Computed values

- manganese tungstate (MnWO₄) (space group #63), neutral H in an interstitial position (Hᵢ), simulation box of 36 atoms: optB88-vdW (remark: not the ground state; doubtful) calculated widest gap near the Fermi level 0.856 eV
- TaLaN₂O(010) surface (space group #11), 3.9 Å thin film: HSE06 hybrid DFT surface energy 0.86 J/m²
- Cs2ScCoBr6 (space group P-3m1), (10-10) surface, 19.7 Å film: r2SCAN meta-GGA surface energy 0.12 J/m²
- CrV₄Ti (space group #12), neutral vacancy on the Ti sublattice (v_Ti), simulation box of 24 atoms: HSE06 hybrid DFT density of states within about 0.4 eV of the Fermi level 0.945 states/eV per atom
- 3R-cuprous aluminate(112̄0) surface, 5.7 Å thin film: r2SCAN meta-GGA calculated band gap 1.87 eV
- ZnPt₅Sc₂ (space group #55): r2SCAN+SOC (remark: doubtful: it includes the strain energy of another functional's geometry) formation energy -1.10 eV per atom
- calcium tungstate (CaWO₄) (space group #141), (100)-oriented surface, 7.4 Å thin film: HSE06 hybrid DFT surface energy 0.35 J/m²
- ZnW₄Ta₅(101) surface (space group #123), 6.3 Å thin film: HSE06 hybrid DFT calculated band gap 0.00 eV
- TaTiO₄, (010) film, roughly 11 angstroms thick, using the ordered phase's crystallographic axes: PBEsol+DMFT calculated band gap 0.40 eV
- Co₃MoTi₄ (space group #123): r2SCAN meta-GGA volume 13.6 Å³ per atom
- Zn₂TlRbSb₂ (space group #164): GGA-PBEsol shear modulus (Hill average) 17.35 GPa, Young's modulus (Hill average) 43.78 GPa, elastic constant C11 79.04 GPa, elastic constant C12 32.47 GPa, elastic constant C13 15.67 GPa
- hcp cobalt, substitutional Hf (HfCo), on 1 of 36 sublattice sites: GGA-PBEsol density of states within about 0.4 eV of the Fermi level 0.997 states/eV per atom, spin polarisation near the Fermi level -47.66 %, largest spin moment on one atom 1.681 μB
- Mn₂YGe₂ (space group #139), neutral interstitial Ge (Geᵢ), simulation box of 25 atoms: r2SCAN meta-GGA largest shift of a host atom 0.688 Å
- Ti₂Te₃(010) surface (space group #12), 7.5 Å thin film: r2SCAN meta-GGA mean distance to the nearest neighbour 2.652 Å, distance between the film's outermost nuclei 6.829 Å, shortest distance between two atoms 2.601 Å
- Zr3Fe (space group P4/mmm), Zn substituting for Fe, 1 in 8: GGA-PBEsol (remark: doubtful) net spin moment of the cell 4.339 μB
- Zr₃Se₄Te₂ (space group #12): rVV10 (remark: without LO-TO splitting) highest zone-center phonon 228 cm⁻¹
- Heusler Co₂FeGe (space group #225), Ga-for-Fe substitution (GaFe), on 1 of 8 sublattice sites: r2SCAN+rVV10 density of states within about 0.4 eV of the Fermi level 0.204 states/eV per atom, spin polarisation near the Fermi level 48.55 %, net spin moment of the cell 43 μB, largest spin moment on one atom 3.116 μB
- Co₄Ir₈MoTa₃ (space group #8): MACE-MPA-0 (machine-learned potential) bulk modulus 313 GPa
- ScAgSe2 (space group P212121), (100) surface, 9.9 Å film: HISS+SOC electron affinity 3.85 eV
- V₃Zn₂O₈ (space group #12), neutral vacancy on the O sublattice (v_O) (site 1 of 3), simulation box of 26 atoms: HSE06 hybrid DFT (remark: doubtful: the cells may be in different spin or electronic states, so their differences needn't come from the stated change) calculated widest gap near the Fermi level 1.377 eV, calculated gap between filled and empty levels 1.377 eV, net spin moment of the cell 2 μB, largest spin moment on one atom 0.881 μB
- Al₃Cu₂PdZr₃ (space group #189), Au-for-Cu substitution (AuCu), on 1 of 12 sublattice sites: HSE06 hybrid DFT substitution energy -0.77 eV
- Zn₈Pt₂Mn(010) surface (space group #71), 10.5 Å thin film: HSE06 hybrid DFT (remark: not the ground state; doubtful) spin polarisation near the Fermi level 0.59 %
- Ag₂MgSiTe₄ (space group #121), Na-for-Ag substitution (NaAg), on 1 of 8 sublattice sites: r2SCAN meta-GGA lattice constant a 6.309 Å, lattice constant c 12.75 Å, mean distance from the doped site to its 4 nearest neighbours 2.933 Å, change in volume per atom 1.410 %
- NiRuSc₂ (space group #123): r2SCAN meta-GGA lattice constant a 3.200 Å, lattice constant c 6.232 Å, density 6.496 g/cm³, mean distance to the nearest neighbour 2.744 Å, shortest distance between two atoms 2.740 Å
- ZrHfSSe₃ (space group #8), sheet, 2 ML: HSE06+D3 (remark: doubtful) electron affinity 5.01 eV
- CsCl-type AlOs(110) surface, 6.4 Å thin film: r2SCAN meta-GGA density of states within about 0.2 eV of the Fermi level 0.908 states/eV per atom
- MoSi2-type Au2Al (space group I4/mmm), Ni substituting for Al, 1 in 9: GGA-PBEsol density of states within about 0.4 eV of the Fermi level 0.322 states/eV per atom
- Sn3Ge5C2 (space group Imm2), (100) surface, 7.7 Å film: MS-B86bl density of states within about 0.2 eV of the Fermi level 0.227 states/eV per atom
- Al₃Ni₂Ta (space group #123), neutral interstitial Al (Alᵢ), 24-site supercell, all Δμ = 0 relative to the elemental phases: r2SCAN meta-GGA (remark: doubtful: a label or description may not fit the structure that was computed) formation energy 5.56 eV
- NiPt₂W, (100) film, ~10 Å slab cut parallel to {110} of the tetragonal parent structure, with Co occupying the outermost Ni sites: r2SCAN meta-GGA (remark: doubtful) work function 5.24 eV
- HfGaF5 (space group C2/c), Ta substituting for Hf, 1 in 4: PBEsol+U net spin moment of the cell 1 μB, largest spin moment on one atom 0.699 μB
- LaIrPtGa2 (space group Cmme), Au substituting for Pt, 1 in 6: HSE06 hybrid DFT density of states within about 0.4 eV of the Fermi level 0.404 states/eV per atom